[1-10]-axis Σ11 (332) symmetric tilt CSL boundary with manganese solute atoms in body-centred cubic molybdenum, solute in place of Mo, solute density per area 4.3 nm⁻² | PBEsol + Landauer transport (remark: the same calculation in r2SCAN missed its lab check on pure metals' clean boundaries; what a magnetic solute adds depends strongly on the functional; the functionals differ on the solute's moment; may not be converged; its magnetic state is unsure) | spin-up specific resistance 1.61 fΩ m² | spin-down specific resistance 1.61 fΩ m²